formula & symmetry & case & method & remark & result & expt. \\
\hline
LiAcSbH & P3m1 & - & DD-r2SCANH & - & calculated widest DOS gap near the Fermi level E_F 2.207 eV; calculated E_gap (HOMO-LUMO) 2.207 eV & - \\
orthorhombic Zn3Cd4Te7 & Imm2, orthorhombic & neutral cadmium vacancy (VCd) (site 3 of 4), 28 atoms/cell & HSE06 hybrid DFT & - & calculated widest DOS gap near the Fermi level E_F 1.628 eV; calculated E_gap (HOMO-LUMO) 0.000 eV & - \\
cubic Zn3BeS4 & P-43m, cubic & gallium substitutional on zinc (GaZn), 1-in-12 replacement & evGW0@r2SCAN & - & calculated widest DOS gap near the Fermi level E_F 2.622 eV; calculated E_gap (HOMO-LUMO) 0.868 eV & - \\
orthorhombic NbKO3 & - & - & r2SCAN+D3(BJ)-ATM & - & calculated widest DOS gap near the Fermi level E_F 2.456 eV; calculated E_gap (HOMO-LUMO) 2.456 eV & - \\
pyrite PtN2 & - & niobium substitutional on platinum (NbPt), 1-in-8 replacement & GW (G₀W₀@r2SCAN) & - & calculated widest DOS gap near the Fermi level E_F 0.503 eV; calculated E_gap (HOMO-LUMO) 0.503 eV & - \\
monoclinic ZnBa2O2Cl2 & C2/m, monoclinic & - & HSE06 hybrid DFT & - & calculated widest DOS gap near the Fermi level E_F 5.457 eV; calculated E_gap (HOMO-LUMO) 5.457 eV & - \\
hexagonal GaYO3 & P63cm, hexagonal & titanium substitutional on yttrium (TiY) (site 1 of 2), 1-in-6 replacement & r2SCAN0 & - & calculated widest DOS gap near the Fermi level E_F 3.064 eV; net magnetic moment of the simulation cell (spin only) 1 μ_B; maximum spin magnetic moment on a single atom 0.903 μ_B & - \\
monoclinic ordered Cd0.4Hg0.2Zn0.4Te & Cm, monoclinic & neutral zinc vacancy (VZn) (site 1 of 2), 30 atoms/cell & HSE06 hybrid DFT & doubtful: the run may have ended in a false, metastable or unconverged electronic or spin state & calculated widest DOS gap near the Fermi level E_F 1.041 eV & - \\
monoclinic MnMg5S6 & C2/m, monoclinic & - & HSEsol & - & calculated widest DOS gap near the Fermi level E_F 2.970 eV; calculated E_gap (HOMO-LUMO) 2.970 eV; maximum spin magnetic moment on a single atom 4.566 μ_B & - \\
monoclinic Sr4GeTeI2 & P2/m, monoclinic & - & r2SCAN meta-GGA & - & calculated widest DOS gap near the Fermi level E_F 0.399 eV; calculated E_gap (HOMO-LUMO) 0.399 eV & - \\
trigonal ZnS & P3m1, trigonal & tin substitutional on sulfur (SnS) (site 8 of 8), 4.17% Sn doping & M08-SO & doubtful: the moment doesn't fit the electron count, so bands are partly filled on this k-mesh & calculated widest DOS gap near the Fermi level E_F 0.792 eV; calculated E_gap (HOMO-LUMO) 0.000 eV; net magnetic moment of the simulation cell (spin only) 1 μ_B; maximum spin magnetic moment on a single atom 0.341 μ_B & undoped ZnS (β, F-43m): band gap = 3.54 eV (300 K) \\
triclinic AlGaInP3 & P1, triclinic & - & HSE06 hybrid DFT & - & calculated widest DOS gap near the Fermi level E_F 2.075 eV; calculated E_gap (HOMO-LUMO) 2.075 eV & - \\
beta-Y2Si2O7 & C2/m, monoclinic & titanium substitutional on silicon (TiSi), 1-in-6 replacement & HSE06 hybrid DFT & - & calculated widest DOS gap near the Fermi level E_F 6.461 eV; calculated E_gap (HOMO-LUMO) 6.461 eV & - \\
trigonal ordered ZnS0.625Se0.125Te0.25 & P3m1, trigonal & neutral sulfur antisite on the tellurium site (STe) (site 1 of 2), 64 atoms/cell & r2SCAN+D4 & - & calculated widest DOS gap near the Fermi level E_F 0.717 eV; calculated E_gap (HOMO-LUMO) 0.717 eV & - \\
monoclinic Ta2GeO6 & Cc, monoclinic & - & DD-PBE0 & - & calculated widest DOS gap near the Fermi level E_F 3.656 eV; calculated E_gap (HOMO-LUMO) 3.656 eV & - \\
orthorhombic NbAg3Se2Te2 & Cmm2, orthorhombic & - & revPBE0 & - & calculated widest DOS gap near the Fermi level E_F 2.441 eV; calculated E_gap (HOMO-LUMO) 2.441 eV & - \\